1. Au3AsSe4 (P-43m): SCAN heat of formation 0.12 eV/atom
2. PtRh3Ir2Ti2 (Fmmm): r²SCAN density 14.38 g/cc, average nearest-neighbor distance 2.708 angstrom, unit cell dimension a 7.639 angstrom, unit-cell edge length b 7.680 angstrom, lattice parameter c 7.746 angstrom, mean nearest-neighbour (NN) distance of platinum for a coordination number of 12 2.718 angstrom
3. ordered Ga1.5Al0.5PBi (P3m1): r²SCAN DOS within ~0.2 eV of E_F 0.083 states/eV per atom
4. NiV5 (Cmmm): HSE DOS within ~0.2 eV of E_F 0.672 states/eV per atom, arithmetic mean of the Voigt and Reuss shear moduli 63.12 GPa, Young's modulus (Voigt–Reuss–Hill average) 172.1 GPa, ν (Hill average) 0.363, polycrystalline longitudinal elastic wave velocity v_l 6.521 km/s, transverse sound velocity v_t of the polycrystalline aggregate 3.020 km/s